Simulation summary

| formula | space group | theory | remark | enthalpy of mixing ΔH_mix from the Immm end members RuNi5Cu2 and RuCo5Cu2 [meV/atom] |
|---|---|---|---|---|
| Cu2NiCo4Ru | #71 | DFT-PBEsol | doubtful: the cell and its end members may not have kept one structure | 5.761 |